| crystal | symmetry | theory | remark | magnetic moment per atom [μB per atom] |
|---|---|---|---|---|
| Ba2CoO6Sb | I4/mmm | DFT-r2SCAN | - | 0.0 |
| MgN2Zn2 | P-3m1 | DFT-HSE06 | - | 0.0 |
| W | Im-3m | DFT-r2SCAN | - | 0.0 |
| Y4Ge2BrCl3 | P3m1 | HSEsol | - | 0.0 |
| FeIrLa2O6 | P21/c | r2SCAN+U | - | 0.0 |
| NaOSbZr | P4/nmm | DFT-r2SCAN | - | 0.0 |
| CoTcO3 | R3 | DFT-r2SCAN | the magnetic order is undecided | 0.0 |
| MnP-type FeS | Pnma | r2SCAN+rVV10 | - | 0.0 |
| SnI3 | R3 | r2SCAN+rVV10 | - | 0.0 |
| CrLiTe3V | Cmc21 | r2SCAN+rVV10 | - | 0.0 |
| orthorhombic NdCoO3 | Pnma | DFT-PBE | 4f moments left out | 0.0 |
| MnHPO4·H2O | Ama2 | DFT-PBEsol | - | 0.0 |
| Li2HfV2O5 | P-1 | DFT-r2SCAN | - | 0.0 |
| In7Na2Ni3 | P-3m1 | DFT-r2SCAN | - | 0.0 |
| AcCl3I | P-1 | r2SCAN+rVV10 | - | 0.0 |
| HfO2 | C2/c | DFT-HSE06 | - | 0.0 |